crystal  symmetry  case  functional  result
(110)-oriented Ca2CuLa surface  P4mm, No. 99  10.2 Å film  r²SCAN+SOC  WF 2.85 eV
SnTiO3  P21/m  (010) surface, 3.7 Å film  DFT-r2SCAN  E_surf 0.41 J/m2